DFT results

Compound, Symmetry, Theory, F_vib(50 K) [meV per atom], F_vib(100 K) [meV per atom], F_vib(200 K) [meV per atom], F_vib(298 K) [meV per atom], F_vib(600 K) [meV per atom], F_vib(1000 K) [meV per atom]
Ag6CrSiO8, I41/amd, r2SCAN, 58, 54, 37, 12, -102, -310
orthorhombic K2LiInBi2, "Ibam, No. 72", r2SCAN+rVV10, 20, 12, -17, -58, -227, -511
hexagonal ScGaO3, "P63cm, No. 185", r2SCAN, 71, 70, 64, 51, -25, -181
MgAl2O4, Cmcm, r2SCAN, 86, 85, 81, 72, 11, -123
Sr4ZrN4, P-1, r2SCAN, 46, 43, 29, 5, -109, -316
tetragonal Nb3Si, "I-4, No. 82", r2SCAN, 39, 36, 21, -4, -122, -338
CsCrV2O7, P2/c, r2SCAN+U, 73, 71, 61, 45, -40, -208
VBr3, P-1, r2SCAN+U+rVV10, 26, 20, -3, -38, -188, -447